Calculated properties

At the ωB97M-V//r²SCAN+rVV10 level, the reaction Al(Me2amd)2* + H(Me2amd)(g) → Al(Me2amd)3* + H* (on O) (Me2amd = N,N'-dimethylacetamidinate) at a top Al atom (originally bonded to 3 O) on clean α-Al2O3(0001) (surface area of 1.37 nm² per cell) (remark: not checked against measurements; a state may be metastable) shows a ligand-uptake reaction energy of -0.06 eV.

At the r²SCAN+rVV10 level, the reaction HfI2* + Cl* + HI(g) → HfI3* + HCl(g) at a top Hf atom (originally bonded to 4 O and 3 Cl) on chlorinated monoclinic HfO2(-111), with 9.2 Cl per nm² (1.31 nm² cell) (remark: not checked against measurements; includes the strain of a crowded layer; may include a rearrangement of the surface) shows a ligand-uptake reaction energy of 0.12 eV.